{"compound": "gaseous AsEt3⁺", "system": "doublet, cation of: triethylarsine", "method": "ωB97X-D3(BJ)", "net atomic charge of arsenic in the Hirshfeld scheme [e]": 0.50, "Hirshfeld group charge per CH2CH3 unit [e]": 0.17, "Hirshfeld spin density on As": 0.71, "Hirshfeld spin population on each ethyl ligand": 0.1}
{"compound": "gaseous As(OH)⁺", "system": "doublet, cation of: hydroxoarsenic", "method": "ωB97X-D3(BJ)", "net atomic charge of arsenic in the Hirshfeld scheme [e]": 0.88, "Hirshfeld charge on the hydroxyl group [e]": 0.12, "Hirshfeld spin density on As": 0.91, "Hirshfeld spin population of the OH ligand": 0.09}
{"compound": "gaseous AsF3⁺", "system": "doublet, cation of: arsenic trifluoride", "method": "ωB97X-D3(BJ)", "net atomic charge of arsenic in the Hirshfeld scheme [e]": 1.04, "Hirshfeld charge on each F atom [e]": -0.01, "Hirshfeld spin density on As": 0.57, "Hirshfeld ρs per F atom": 0.14}